DFT results

| crystal | functional | remark | standard deviation over sites of the lowest single-hop barrier (charge -2, the spare oxide ion moves on) [eV] |
|---|---|---|---|
| interstitial O in amorphous InGaZnO4 of low density (4.75 g/cm³) | r²SCAN | a learned potential made the glass; not checked against measurements; a lower hop is often missed | 0.21 |